Calculated properties

At the GGA-PBEsol level, cubic indium arsenide InAs [#216] (hydrostatic tensile loading) (remark: not checked against measurements) shows a theoretical isotropic tensile strength σ_th (first peak in true stress) of 8.39 GPa and a mean linear engineering strain at peak stress of 14 %.

At the LC-ωPBE-D3(BJ)/SMD//B3LYP-D4 level, Zr-O cleavage by aqueous HO2⁻ (O-O bond preserved) in a Zr(OH)3-OZr(OH)3 cluster representing ZrO2 (explicit solvation by 3 further H2O, 1 mol dm⁻³ etchant, mechanism in which the metal first coordinates the new ligand) (remark: this method missed its lab check; includes the metal's uptake of water; the metal may hold too few waters; forms with a further bridge, which can be much lower, were left out) shows a relative Gibbs energy of TS4 (Zr-O bond breaking, 25 °C, separated reactants set to zero) of -91.7 kJ mol⁻¹ and a relative free energy of the product complex (PC) at 25 °C, with the sum of the isolated reactants set to zero of -102.0 kJ mol⁻¹.

According to r²SCAN + T-matrix and Boltzmann transport, the point defect B_{O} in alpha-BeO (-3 charge state, 1 × 10²⁰ defects per cm³, at 300 K within the relaxation time approximation, excluding scattering by free carriers) (remark: this method missed its lab check on dopants that give free carriers; the defect's scattering is probably a little low) has a cut-off frequency below which phonon modes account for 50% of the lattice heat conduction of 5.7 THz and a phonon MFP at 50% thermal conductivity accumulation of 80 nm.

At the r²SCAN level, an O atom (bonded to 4 In; 2.96 Å from the defect) at interstitial H (charge -1; as H on metal; nearest metals In at 1.9 Å, In at 2.0 Å, In at 2.8 Å, In at 3.0 Å and In at 3.3 Å) in In2O3 (amorphous) (remark: not checked against measurements; a learned potential made the glass; usually not the lowest form at this charge; without the cell's charged background, about 0.2 eV higher per unit of positive charge; with the core hole its sign may differ) shows an initial-state O 1s core-level shift (CLS) from the mean O binding energy in the defect-free film of 0.06 eV and an O 1s binding energy shift in the initial-state approximation, relative to the same atom without the defect of 0.13 eV.

According to HSE, the point defect K_{B} in cubic BN [#216] (remark: not converged with the cell's size; the host's gap may be too narrow) has a (−1/−2) level relative to the valence band maximum of 3.14 eV and a (−1/−2) level's depth below the conduction band minimum of 2.65 eV.

At the RPBE level, Mn substituting for Ti at the coincidence interface of C54 TiSi2(001) with Ta-terminated WC-type TaN(0001) (one solute per 1.38 nm² of interface, 7:19 surface-cell match, rotation angle 4.2°, TaN under -1.2% and -1.8% in-plane strain, a shortest, c longest) (remark: the same calculation in r2SCAN missed its lab check; an idealized interface, with no sites tried inside the TaN; the conductor would break within itself first) shows a Rice-Wang change in work of separation per solute atom, solute on the TaN fracture surface (negative if embrittling) of 0.97 eV.

At the DD-r²SCAN level, N on O's site in hexagonal La2O3 [P-3m1] (net spin 1 μB at charge +4 and 2 μB at charge +3, in a metastable form at charge +4) (remark: may be a broken-symmetry spin state; one charge is never the lowest (negative U); the host itself traps this carrier about as well) shows a (+4/+3) level relative to the valence band maximum of 0.70 eV and a (+4/+3) level's depth below the conduction band minimum of 5.33 eV.

According to LAK on r²SCAN geometries, an In atom (bonded to 6 O; 2.51 Å from the defect) at an O vacancy with one H 4.1 Å away (charge -1; as H on metal; the missing O was bonded to 2 In and 2 Zn; the metals nearest to the vacant site are Zn at 1.6 Å, In at 1.8 Å, In at 2.5 Å, In at 3.1 Å and Zn at 3.3 Å) in amorphous InZnO_x (In/Zn = 1/1) (remark: such values missed their lab check, which had only other elements; a learned potential made the glass; metals trap two of the electrons, and in HSE06 such forms are almost never as stable as charge +1) has a C_Q (e²qQ/h) of ¹¹⁵In of 117 MHz.

At the HSE06 on r²SCAN geometries level, an In atom (bonded to 6 O; to 5 O without the defect; 2.87 Å from the defect) at an O vacancy holding one H (charge +1; as H on metal; the missing O was bonded to 4 In; nearest metals In at 2.0 Å, In at 2.3 Å, In at 2.5 Å, In at 2.9 Å and Zn at 3.4 Å) in amorphous InZnO_x (In/Zn = 5/1) (remark: such values missed their lab check, which had only other elements; a learned potential made the glass) shows a C_Q (e²qQ/h) of ¹¹⁵In of -305 MHz.

According to PBEsol ΔSCF on HSE06 geometries, a Zr atom (bonded to 6 O at 1.97 to 2.48 Å; 2.2 Å from the defect's centre; 1.5 Å into the orthorhombic Hf0.5Zr0.5O2 from the interface) at an O vacancy with added 2 H (charge +4; 0.7 Å into the amorphous SiO2 from the interface) in a stack of orthorhombic Hf0.5Zr0.5O2(100) film on an amorphous SiO2 substrate (remark: atoms' shifts narrowly missed their lab check; one small model of the interface; the alloy is an ordered stand-in; the passivant doesn't stay bonded at the defect; a final state kept from drawing electrons into an empty level) has a Zr 3d core-level shift vs. the average line in pristine orthorhombic Hf0.5Zr0.5O2 of 1.39 eV, an initial-state contribution to the Zr 3d core-level shift, referenced to the mean line in defect-free orthorhombic Hf0.5Zr0.5O2 of 1.38 eV and a total minus initial-state Zr 3d binding-energy shift, both referenced to the average inside orthorhombic Hf0.5Zr0.5O2 without the defect of 0.01 eV.

According to r²SCAN on HSE06 geometries, F on O's site next to a vacancy of Y in cubic Y2O3 [Ia-3] (charge -1, spin 1/2, on the Y site with 6 O at a mean 2.28 Å, about C1 symmetry, nucleus: O with 4 Y at 2.26 to 2.32 Å, 2.79 Å from the atom with the most spin) (remark: this charge is never the stable one; in a test radical the isotropic part was over 25% off the all-electron value) has an isotropic ¹⁷O HFCC of -9.94 MHz and an anisotropic ¹⁷O hyperfine coupling constant b (A∥ = a + 2b) of -10.3 MHz.

According to r²SCAN+rVV10 with PBEsol's Born charges and ε∞, rutile TiO2 with 1 Ti replaced by In and 1 interstitial lithium in a supercell of 16 formula units (energetically most favorable arrangement found, no external stress, P1 space group, axes of the rutile parent cell with a ≤ b, single-domain fixed-cell response at 0 K) (remark: this method missed its lab check; the rutile cell can't hold a distortion that may lower it; undoped rutile TiO2 comes out much too soft) has a large-signal permittivity along c over ±1 MV/cm of 171, an induced dipole moment per unit volume at 1 MV/cm along +c or −c, whichever is dielectrically stiffer of 14.05 μC cm⁻², an energy-storage density W at E = 1 MV/cm (E ∥ c, stiffer polarity) of 6.77 J/cm³, an induced dipole moment per unit volume at 1 MV/cm along +c or −c, whichever is dielectrically softer of 16.11 μC cm⁻² and a c-axis energy storage density (ESD) at 1 MV/cm for the softer polarity of 8.12 J/cm³.